DFT results

| Formula | Space group | Case | Method | Remark | Result |
|---|---|---|---|---|---|
| bare monoclinic HfO2(-111) | - | C atom (bonded to 2 O, and to O and Hf of the surface) of intact adsorbed CO2, coverage 0.76 per nm² | r2SCAN+rVV10 | - | minimum C–O bond length 1.26 Å; largest bond length d(C–O) 1.27 Å; C(adsorbate)-O(surface) bond distance 1.34 Å; C(adsorbate)-Hf(surface) bond distance 2.52 Å; vertical distance above the highest heavy atom of the adsorbate-free surface 0.7 Å |
| ScRu$_3$C | Pm$\bar{3}$m | r2SCAN structure | r²SCAN | - | G/A (ballistic) across (001) 0.615 ×10¹⁵ S/m²; G/A (ballistic) across (110) 0.556 ×10¹⁵ S/m²; G/A (ballistic) across (111) 0.560 ×10¹⁵ S/m² |
| AlN:Mg,V (16.7 and 8.33 cat%, respectively), layered hexagonal structure with the layers fixed flat | - | stress-free, one quasi-random Al36Mg8V4N48 cell | r2SCAN+rVV10 | - | mean Al charge state from Bader partitioning, positive for electron loss 2.52 e; mean Mg charge state from Bader partitioning, positive for electron loss 1.71 e; mean V charge state from Bader partitioning, positive for electron loss 2.01 e; mean N charge state from Bader partitioning, positive for electron loss -2.34 e |
| AlAs | F-43m | in tension along [110], other stresses relaxed | r²SCAN | not checked against measurements | ε$_{eng}$ at peak tensile stress 27.5 % |